| crystal | space group | theory | result |
|---|---|---|---|
| CuSc3Mg2 | P4/mmm | r2SCAN | resistivity times mean free path, ρλ (along c) 25.17 10⁻¹⁶ Ω m² |
| MgHg4SeTe4 | Imm2 | PBEsol | lowest optical phonon at the zone centre (negative if imaginary) 17.14 cm⁻¹ |